First-principles data

MoO₂₄Sr₈Zr₇ [#2] by r²SCAN0 -> density 5.57 g/cm³, energy above competing phases 0 meV/atom
Ga₃Nd [#194] by r2SCAN meta-GGA -> density 7.17 g/cm³, energy above competing phases 8 meV/atom, states at Fermi level 0.28 per eV per atom
BV₂ [#140] by r2SCAN meta-GGA -> density 6.00 g/cm³, energy above competing phases 55 meV/atom, cohesive energy 5.79 eV/atom, states at Fermi level 0.58 per eV per atom
As₃CsPd₅ [#63] by r2SCAN meta-GGA -> density 8.25 g/cm³, energy above competing phases 23 meV/atom, cohesive energy 3.77 eV/atom, states at Fermi level 0.46 per eV per atom